We ran HSE06 on r²SCAN geometries on Zn2SnO4 (P4122) doped with 3.1×10^21 cm^-3 Sb on Sn sites (25% substitution) (periodically repeated neutral dopants, lattice constants fixed at the undoped r2SCAN values, no SOC) (remark: not checked against measurements) and found that its valence band edge shift due to doping (lowest split component) is -0.275 eV, its SW of the lowest VBM sublevel is 22 %, its doping-induced shift of the second-lowest sublevel of the split valence band edge is -0.060 eV, its SW of the 2nd-lowest VBM sublevel is 52 %, its shift upon doping of the third-lowest split VB-edge level is 0.023 eV and its spectral weight of level 3 (third-lowest in energy) of the split valence band edge is 24 %.
We ran HSE06 on a Ca vacancy in fluorite CaF2 (M_tot = 1 μ_B at q = +1, M_tot = 0 μ_B at q = 0) and found that its transition level ε(0/+1) measured from the VBM is 1.13 eV and its transition level ε(0/+1) measured down from the CBM is 8.31 eV.
When a Si atom (bonded to 3 Cl and Si) of intact adsorbed Si2Cl6 on β-Si3N4(0001) slab terminated by 6.0 OH and 6.0 NH per square nanometer of surface (coverage = 0.67/nm2) is calculated with HSE06 ΔSCF on r²SCAN+rVV10 geometries (remark: its lab check passed, but had no case like this; the surface is metastable, as it has a lower form; partly dissociated, with a bond stretched by over 18%; a bond of the surface opens), the BE(Si 2p3/2) relative to E_vac of the surface prior to adsorption (single-line experimental calibration) is 108.20 eV and the Si 2p3/2 core-level shift with respect to the substrate line is 1.06 eV.
We ran r2SCAN on K_i in amorphous NbN (geometry-optimized from the largest cavities, site average) (remark: a learned potential made the glass) and found that its electrons lost by K at its resting site (Bader analysis) is 0.66 e, its V_B(K), relaxed site is 14.1 Å3, its magnetic moment of K at rest is 0 μB and its separation of the potassium atom from its closest neighbor in the relaxed state is 2.46 angstrom.
We ran r2SCAN on an O atom (bonded to 3 In; 3.26 Å from the defect) at an O vacancy holding one H (charge +1; as H on metal; the missing O was bonded to 1 In, 1 Ga and 1 Zn; nearest metals Ga at 1.8 Å, Zn at 2.0 Å, In at 2.2 Å, In at 3.3 Å and In at 3.7 Å) in amorphous In-Ga-Zn oxide (In:Ga:Zn = 10:1:1) (remark: not checked against measurements; a learned potential made the glass; the structure isn't a minimum in HSE06; without the cell's charged background, about 0.2 eV higher per unit of positive charge; with the core hole its sign may differ) and found that its initial-state O 1s core-level binding energy shift relative to the O average in the defect-free film is -0.64 eV and its O 1s binding energy shift without final-state effects, relative to the same atom in the absence of the defect is 0.14 eV.
When Hf-O bond breaking by H3PO4(aq) in HfO2 modeled as a Hf(OH)3-OHf(OH)3 cluster (1 further explicit water, etchant at 1 mol/L, an alternative to the lowest path found, a path on which the metal first binds the new group) is calculated with r²SCAN-D4/SMD//B3LYP-D4 (remark: this method missed its lab check; the metal has fewer neighbors than in many solids, so may react far more easily than its film; the metal may hold too few waters; ωB97M-V's barriers on metals are below measured ones; forms with a further bridge, which can be much lower, were left out), the ΔG‡ at 25 °C (maximum rise in G from the reactants or any prior minimum) is 53.2 kJ mol⁻¹.
We ran PBEsol on r²SCAN geometries on one impact of a neutral 35 eV Ar atom on Si(100)-(2×1), with one Br on each dimer atom (incident along the normal, aimed at a point 0.1 Å from the highest Si atom, on a line that passes 0.77 Å from Br 2.1 Å above the top and 0.10 Å from Si at the top, slab at 0 K) (remark: not checked against measurements; a longer run might end differently; one trajectory, not a mean) and found that its reaction energy for initial slab + free projectile → relaxed slab + outgoing species at rest is 2.17 eV.
We ran HSE06 on r²SCAN geometries on an O atom (bonded to 2 In and 1 Ga; 3.88 Å from the defect) at interstitial H (charge -1; as H on metal; nearest metals Ga at 1.7 Å, Zn at 1.7 Å, Ga at 2.4 Å, In at 2.9 Å and In at 2.9 Å) in amorphous In-Ga-Zn oxide (In:Ga:Zn = 3:2:1) (remark: such values missed their lab check; a learned potential made the glass; usually not the lowest form at this charge; the sign means little, as η is near 1) and found that its nuclear quadrupole coupling constant C_Q of ¹⁷O is 3.97 MHz.
When an O atom (bonded to 1 In and 3 Zn; 3.16 Å from the defect) at an O vacancy (charge 0; the missing O was bonded to 1 In and 3 Zn; nearest metals Zn at 1.6 Å, Zn at 2.1 Å, Zn at 2.3 Å, In at 2.6 Å and Zn at 3.3 Å) in amorphous In-Zn oxide (In:Zn = 1:5) is calculated with HSE06 on r²SCAN geometries (remark: such values missed their lab check; a learned potential made the glass; the sign means little, as η is near 1), the nuclear quadrupole coupling constant C_Q of ¹⁷O is 1.34 MHz.
When N incorporated on the C sublattice next to Be incorporated on the Si sublattice in 4H-SiC (4H polytype, charge 0, spin 1/2, on the hexagonal site of C and the hexagonal site of Si, about Cs symmetry, nucleus: C with 4 Si at 1.88 to 1.89 Å, 2.98 Å from the atom with the most spin) is calculated with HSE06, the A_iso(¹³C) is 8.49 MHz, the dipolar ¹³C hyperfine coupling constant T (A∥ = a_iso + 2T) is 4.19 MHz, the integrated spin magnetization in the atom's Voronoi volume is 0.037 electrons, the spin-up minus spin-down s occupation in the atom's PAW sphere is 0.002 electrons and the site-projected net spin of p character (PAW sphere) is 0.022 electrons.
We ran PBEsol on r²SCAN geometries on Ru diffusion by exchange with a vacancy in ZrSi2 (Cmcm) (on Zr's site, paired with a Zr vacancy, axes c < a < b) (remark: not checked against measurements; activation energies built on it missed their lab check) and found that its activation energy for migration in the [100] direction is 3.70 eV, its in-plane (010) migration barrier, upper bound is 4.00 eV, its upper limit on the migration energy for diffusion in all three dimensions is 5.16 eV and its peak energy of the highest impurity–vacancy exchange step, measured from the most strongly bound impurity–vacancy pair is 3.70 eV.
When Ge_i in a-C:H with 36 at.% H (net charge +1, mean of per-cell minimum-energy sites) is calculated with r2SCAN (remark: this method missed its lab check; the glass is a bond-switching model; charge or spin leaves the guest in some cells), the separation of the germanium atom from its closest neighbor is 1.89 angstrom.